Computed values

compound & system & functional & result \\
\hline
S on the Ni site at the (011) twin boundary in MnP-type NiSi & boundary loaded with 1.51 solute atoms per nm² & r²SCAN & shortest S–Ni interatomic distance 2.18 Å; shortest S–Si interatomic distance 2.20 Å; S solute Bader net charge -1.54 e; additional expansion perpendicular to the boundary plane vs. the clean boundary 0.14 Å \\
S substituting for Ni at the Σ3 (111)[1-10] symmetric tilt grain boundary in CsCl-type NiAl & 1.76 solute atoms per nm² & r²SCAN & shortest S–Ni interatomic distance 2.11 Å; shortest S–Al interatomic distance 2.46 Å; S solute Bader net charge -1.62 e; additional expansion perpendicular to the boundary plane vs. the clean boundary 0.10 Å \\